HSE06 predicts that Y2Bi2Th3O12 (I4/mmm) has a computed energy band gap of 0.8 eV.
HSE06 gives Sm2FeMoO6 (P21/c) a heat of formation of -2.7 eV atom⁻¹.